Computed values

compound  system  method  remark  passivation reaction energy (negative if exothermic) exchanging atoms with fcc Al and Si (Fermi level at mid-gap of Si0.75Ge0.25) [eV]
Si dangling bond (backed by one Ge, one O and one Si) with Al in place of the Si near the interface of HfO2/SiO2 on Si0.75Ge0.25(001) strained to Si  0.6 Å inside Si0.75Ge0.25 from interface 1, the top Si0.75Ge0.25 (001) surface capped by SiO2  HISS  one site in one model; a hybrid's energy for a metal is a doubtful reference; not checked against measurements  -1.08